Calculated properties

H + InCl<sub>3</sub> → HCl + InCl<sub>2</sub> (abstraction, gas phase)
functional: ωB97M-V//ωB97X-D3(BJ)
reaction enthalpy at 298 K: -70.9 kJ/mol
Gibbs energy of reaction at 100 °C and 1 bar: -88.9 kJ/mol
Gibbs energy of reaction at 200 °C and 1 bar: -93.7 kJ/mol
Gibbs energy of reaction at 300 °C and 1 bar: -98.3 kJ/mol
Gibbs energy of reaction at 400 °C and 1 bar: -102.7 kJ/mol

the gas-phase reaction SiI4 + H2S → SiI3(SH) + HI
functional: PBE0-D3(BJ)
remark: not checked against measurements
reaction enthalpy at 298 K: 17.9 kJ/mol
reaction entropy at 298 K and 1 bar: 18 J/(mol K)

RhCl(CO) + Si<sub>2</sub>H<sub>6</sub> → Rh(SiH<sub>3</sub>)<sub>2</sub>Cl(CO) (gas phase, oxidative addition)
functional: r2SCAN-D4//ωB97X-D3(BJ)
remark: the same calculation in ωB97M-V missed its lab check on transition metals' reaction enthalpies
reaction enthalpy at 298 K: -270.6 kJ/mol

gas-phase reaction Si(NMe2)3(OiPr) → SiH(NMe2)3 + Me2CO
functional: ωB97M(2)//PBE0-D3(BJ)
remark: not checked against measurements
reaction enthalpy at 298 K: 169.7 kJ/mol